Computed values

- AuNiBi2 (10-10) surface (P-3m1), 3.8 Å film: r2SCAN density of states within about 0.2 eV of the Fermi energy 0.230 states/eV per atom
- Nb4B2SnAs (11-20) surface (P-6m2), 8.3 Å film: HSE06 WF 3.8 eV
- GdVO4 (I41/a): HSE06 net magnetization 1.2 μB per atom
- TiRuRhIn (110) surface (F-43m), 4.4 Å film: HISS theoretical E_g 0.0 eV